Calculated properties

Calculations on polar o-ZrO2 with 3.12% of the cations replaced by Mg and 1.56% of the O sites left vacant as compensation (one Zr31MgO63 quasi-random supercell as a single-domain (111) film, equibiaxial strain of -1%, Voigt axes set with 1 on the long axis and 3 on the polarization vector counted from the fluorite structure) with r2SCAN+rVV10 (remark: not checked against measurements) yield an effective piezoelectric coefficient d33,f of a clamped film along the film normal of -2.80 pm/V.